formula  space group  theory  remark  result
La₃Mg₄Pt₄ intermetallic  Immm  r2SCAN meta-GGA  -  plasma frequency 3.07 eV; rms Fermi velocity 3.89 ×10⁵ m/s; resistivity times mean free path 21.7 ×10⁻¹⁶ Ω m²; lowest plasma frequency 2.60 eV; highest plasma frequency 3.59 eV; resistivity times mean free path along best axis 17.1 ×10⁻¹⁶ Ω m²
niobium vanadium selenide (NbVSe₅)  P2₁/m  r2SCAN+rVV10  -  spin polarisation of current 11 %
Y₆Fe₂Ga intermetallic  Immm  r2SCAN meta-GGA  -  formation energy -0.12 eV per atom
Zr6Ir7Ga16  Fm-3m  r2SCAN meta-GGA  -  interband ε2 (0.5 eV) 58; interband ε2 (0.75 eV) 32; interband ε2 (1 eV) 26; interband ε2 (1.25 eV) 20; interband ε2 (1.5 eV) 20; interband ε2 (2 eV) 22
KCu₂TeCl₈  P1̄  HSE06 hybrid DFT  -  calculated least direct gap 0.90 eV; calculated band gap with spin-orbit coupling 0.89 eV
strontium palladium silver antimonide (Sr₂Pd₃AgSb₄)  P4̄m2  r2SCAN meta-GGA  -  formation energy -0.75 eV per atom
CsK₂Au₃ intermetallic  P4/mmm  r2SCAN meta-GGA  -  mean Bader charge (Cs) 0.75 e; mean Bader charge (K) 0.79 e; mean Bader charge (Au) -0.77 e
tantalum tungsten nitride (TaWN)  P4/nmm  r2SCAN meta-GGA  metallic, and in good metals electrons carry most of the heat  electronic thermal conductivity by Wiedemann Franz at 300 K 53 W/(m K); bulk over shear modulus 1.77; longitudinal sound speed 5.94 km/s; transverse sound speed 3.37 km/s; mean sound speed 3.75 km/s; Debye temperature 482 K; minimum lattice thermal conductivity 1.3 W/(m K)
Co₄Ir₅ intermetallic  I4/mmm  r2SCAN meta-GGA  -  largest spin moment within a sphere 1.97 μB; best other order less best altermagnet -118 meV per magnetic atom
magnesium nickel germanide (Mg₂Ni₃Ge)  P6₃/mmc  r2SCAN meta-GGA  -  colour CIELAB (L*) 78; colour CIELAB (a*) 4; colour CIELAB (b*) 6; colour CIELAB (C*) 7
Ba₃Zn₂In₃ intermetallic  Cmcm  r2SCAN meta-GGA  -  states at the Fermi level per eV per atom of its element (Ba 5d) 0.70; states at the Fermi level per eV per atom of its element (Zn 3d) 0.012; states at the Fermi level per eV per atom of its element (In 5s) 0.029; states at the Fermi level per eV per atom of its element (In 5p) 0.88
Mg₂Au₃Al₂ intermetallic  C2/m  r2SCAN meta-GGA  -  interband ε2 (3 eV) 10; interband ε2 (5 eV) 3.7
ZrNi2P2  P-3m1  r2SCAN meta-GGA  -  mean interband ε2 from 800 to 2500 nm 21
CsNiPO₄·6H₂O  F4̄3m  r2SCAN+U  -  field gradient Vzz (Cs) 0.00 ×10²¹ V/m²; field gradient Vzz (Ni) 0.00 ×10²¹ V/m²; field gradient Vzz (H) 2.93 ×10²¹ V/m²; field gradient's asymmetry (H) 0.16; quadrupole coupling size (H) 0.202 MHz; highest NQR line (H) 0.160 MHz
lanthanum bismuth telluride (La₃BiTe₂)  Cmmm  r2SCAN+rVV10  -  mean Bader basin volume (La) 25.0 Å³; mean Bader basin volume (Bi) 46.0 Å³; mean Bader basin volume (Te) 43.4 Å³
La2VIr3Ge4  P-4m2  r2SCAN meta-GGA  -  volume 19.1 Å³ per atom
LaNi₂ intermetallic  P6/mmm  r2SCAN meta-GGA  -  states at the Fermi level per eV per atom of its element (La 5d) 0.48; states at the Fermi level per eV per atom of its element (La 4f) 0.031; states at the Fermi level per eV per atom of its element (Ni 3d) 0.26
VCr₃ intermetallic  Fm3̄m  r2SCAN+SOC  -  orbital moments (spins along a, V) -0.021 μB
Fe2(PO4)Cl  C2/c  r2SCAN+U  -  electrons per atom (filled shells, Cl 3p) 5.6; band centre from the valence band top (filled shells, Cl 3p) -3.52 eV
calcium hafnium sulfide (Ca₂Hf₃S₈)  C2/m  r2SCAN meta-GGA  -  electron effective mass 0.78 electron masses
Nb₂FeCo₃ intermetallic  P6₃/mmc  r2SCAN meta-GGA  -  volume 13.1 Å³ per atom
ordered Hg₀.₂₅Cd₀.₇₅Te  I4̄2m  r2SCAN+rVV10  -  gap slope with pressure 68.7 meV/GPa; calculated gap slope with log volume -2.94 eV; calculated least direct gap slope with log volume -2.94 eV; hydrostatic bulk modulus 42.9 GPa
silver cobalt fluoride (AgCoF₄)  P2₁/c  r2SCAN+U  -  Neel temperature 123 K; mean field temperature 200 K; Curie Weiss temperature -200 K; magnon bandwidth 26 meV; fastest magnon speed 10 km/s; slowest magnon speed 4.9 km/s
Y₂AgAu₃Zn₄ intermetallic  P4̄m2  r2SCAN meta-GGA  -  mean Bader basin volume (Y) 16.5 Å³; mean Bader basin volume (Ag) 19.8 Å³; mean Bader basin volume (Au) 26.0 Å³; mean Bader basin volume (Zn) 15.4 Å³
zirconium tantalum phosphide (ZrTa₂P)  Cmcm  r2SCAN meta-GGA  -  interband ε2 (0.5 eV) 36; interband ε2 (0.75 eV) 35; interband ε2 (1 eV) 32; interband ε2 (1.25 eV) 30; interband ε2 (1.5 eV) 28; interband ε2 (2 eV) 22
LaZn2Ge2  P4/nmm  r2SCAN meta-GGA  -  mean interband ε2 from 800 to 2500 nm 32
CaIrIn₄ intermetallic  Pmma  r2SCAN meta-GGA  -  formation energy -0.47 eV per atom
cesium yttrium tin bromide (CsYSnBr₆)  P312  r2SCAN+rVV10  -  distance to the next valence band 1.20 eV
SrSn₂ intermetallic  Fd3̄m  r2SCAN meta-GGA  -  colour CIELAB (L*) 87; colour CIELAB (a*) 2; colour CIELAB (b*) 18; colour CIELAB (C*) 18
Li₆MnFe₃(PO₄)₆  P1  r2SCAN+U  -  magnetisation 0.026 T
yttrium magnesium carbide (Y₃MgC)  Pm3̄m  r2SCAN meta-GGA  -  states at the Fermi level per eV per atom of its element (Y 4d) 0.50; states at the Fermi level per eV per atom of its element (C 2p) 0.048
Ag2Ga3Al3  C2/m  r2SCAN meta-GGA  -  states at the Fermi level per eV per atom of its element (Ag 4d) 0.066; states at the Fermi level per eV per atom of its element (Ga 4s) 0.11; states at the Fermi level per eV per atom of its element (Ga 4p) 0.25; states at the Fermi level per eV per atom of its element (Al 3p) 0.25